At the r2SCAN level, Pt5Ga3 (space group #55) shows a Θ_D (elastic) of 237.7 K.
According to HSE06, Sc5AuAg4 (space group #123) (remark: without LO-TO splitting) has a highest-frequency Γ mode without LO–TO splitting of 236 cm^-1.